First-principles data

Compound	Space group	Case	Functional	Result
LaYbS₃	Cmcm	substitutional Ca on the La site, 1 in 6	PBEsol	electronic density of states near the Fermi level (within about 0.4 eV) 3.055 states/eV per atom
Hf₂Zn	I4/mmm	(100) surface plane, 11.2 Å film	PET-OMat-S (machine-learned potential)	γ_surf 1.8 J/m^2